| formula | space group | case | method | result |
|---|---|---|---|---|
| hexagonal Ru5Pt3 | P-6m2, hexagonal | (0001) biaxial strain, ε = +1% | DFT-r2SCAN | mean density of states in a window of roughly ±0.2 eV centred on E_F 1.110 states/eV per atom; ΔE vs. the undeformed cell 4.856 meV atom⁻¹; average in-plane normal stress (+ tensile, − compressive) 5.284 GPa |
| orthorhombic CoNiGeSi | Pmm2, orthorhombic | - | MS2 | mean density of states in a window of roughly ±0.2 eV centred on E_F 0.498 states/eV per atom; mean Fermi velocity ⟨v_F⟩ 3.499 10⁵ m/s |